DFT (r2SCAN) gives Sc₄RhCu₃ (Im3̄m, no. 229) a density of 5.83 g/cm³, an energy above competing phases of 12 meV/atom, a cohesive energy of 4.61 eV/atom and a states at Fermi level of 0.65 per eV per atom.
DFT (r2SCAN) predicts that SrGa2 (P6/mmm) has a density of 4.90 g/cm³, an energy above competing phases of -55 meV/atom, a cohesive energy of 3.09 eV/atom and a states at Fermi level of 0.38 per eV per atom.